First-principles data

## dried a-SiO2 substrate with strained Si exposed at the surface and free OH at 1.4 groups/nm², reaction O-H* + GeCl4 → O-GeCl3* + HCl, surface cell area 1.45 nm²
r²SCAN+rVV10 results
remark: not checked against measurements; one patch of a glass that a learned potential made; the slab has a lower form
reaction energy (from the separated reactants to the adsorbed products): -0.36 eV
reaction energy (from the separated reactants to the separated products): -0.08 eV
desorption energy of the gaseous product: 0.27 eV

## surface reaction Al(C2H5)2(ads) + IrF6(ads) → Al(C2H5)2F(ads) + IrF5(ads) on Al/Ir-terminated IrAl(110)
r²SCAN+rVV10//rev-vdW-DF2 results
remark: this method puts whole depositions too far uphill; the surface itself rearranges
reaction energy (each species adsorbed separately): -2.92 eV

## hydrogen-passivated (2×1) reconstruction of the silicon (001) surface, outside the reaction site, reaction AsH2* + H* → AsH* + H2(g) (elimination from an adsorbed fragment; the group's H leaves with the other site's H) at the two atoms of one dimer (Ge-AsH2 and Ge-H), 2.36 nm² supercell
rev-vdW-DF2//r²SCAN+rVV10 results
remark: not checked against measurements; the path's product lies well above the lowest
reaction energy (to the adsorbed products, before desorption): 1.61 eV

## OH-passivated 4H-SiC(0001) (one Si–OH bond per topmost Si), reaction O-H* + Hf(NMe2)4 → O-Hf(NMe2)3* + HNMe2 (with further changes of bonds; Hf(NMe2)4 = tetrakis(dimethylamido)hafnium), surface cell area 0.98 nm²
ωB97M-V//r²SCAN+rVV10 results
remark: not checked against measurements; includes a surface proton's move; on the hexagonally stacked one of this polytype's two terraces
reaction energy (from the separated reactants to the separated products, with the surface annealed): -3.38 eV

## the reaction Mo((CH3)3CN)2(N(CH3)2)2* → Mo((CH3)3CN)(N(CH3)2)2* + (CH3)3CN* on Mo(110) precovered with 9.1 O per nm², 1.75 nm² cell
RPBE//rev-vdW-DF2 results
remark: this method puts whole depositions too far uphill; the layer rearranges into a higher form than its reference, and a lower one may exist
reaction energy (each species adsorbed separately): -2.90 eV

## amorphous HfO2 surface with an OH density of 6.7 nm⁻², reaction [C6H6N]* + HfI4 → I* + [C6H6N]HfI3 at a full inhibitor layer of aniline (bound by aniline + OH* → C6H6N* + H2O; 4.2 per nm²), less one molecule per cell,, surface cell area 1.19 nm²
optB88-vdW//r²SCAN+rVV10 results
remark: not checked against measurements; in the adsorbed product the ligand only bridges to the surface; one patch of a glass that a learned potential made
reaction energy (from the separated reactants to the adsorbed products): -0.17 eV

## amorphous Si3N4 with NH2 and NH surface densities of 4.3 and 4.3 nm⁻², etch step (*N)3SiF + H2O(g) → (*N)2SiF(OH) + *NH (H2O breaking the Si-N back bond), Si site, starting coordination 1 F (1.61 Å) + 3 N (1.74, 1.74, 1.75 Å), rupture of the 1.74 Å bond, lateral cell area 1.16 nm²
HSE06-D3(BJ)//r²SCAN+rVV10 results
remark: not checked against measurements; its edge-sharing tetrahedra may be unusually reactive; one patch of a glass that a learned potential made; one site of one small amorphous model; the surface is metastable, as it has a lower form
reaction energy (from the separated reactants to the product): -0.64 eV

## reaction CH2CH* + O* → CH2C* + OH* on the Ru(0001) surface
rev-vdW-DF2 results
remark: not checked against measurements
reaction energy (each species adsorbed separately): 0.21 eV

## amorphous Al2O3 surface with an OH density of 7.2 nm⁻², reaction O-H* + GeH4 → O-GeH3* + H2, surface cell area 1.11 nm²
ωB97M-V//r²SCAN+rVV10 results
remark: not checked against measurements; one patch of a glass that a learned potential made; other bonds change too; the slab has a lower form
reaction energy (from the separated reactants to the adsorbed products): -0.27 eV
reaction energy (from the separated reactants to the separated products): -0.18 eV
desorption energy of the gaseous product: 0.10 eV

## step with initial state SiC* and final state C* + Si* on Rh (111)
r²SCAN+rVV10//rev-vdW-DF2 results
remark: not checked against measurements; the slab's lower magnetic state isn't used
reaction energy (each species adsorbed separately): -0.60 eV

## reaction IrF6* + B* → IrF5* + BF* on the Ir(111) surface
r²SCAN+rVV10//rev-vdW-DF2 results
remark: this method puts whole depositions too far uphill
reaction energy (each species adsorbed separately): -2.90 eV

## amorphous BN with sp² bonding, reaction B-N + H2 → B-H + H-N of one molecule with one B-N bond, attack on B bonded to 3 N, cleaving one typical 1.45 Å bond to N that links 3 B, at 116° and 130° to that bond
rev-vdW-DF2 on r²SCAN+rVV10 geometries results
remark: the same calculation in r2SCAN+rVV10 missed its lab check on reaction energies; the glass is a bond-switching model; the attacked bond doesn't fully break
reaction energy (from the free gas and the empty glass, negative if favourable): 0.16 eV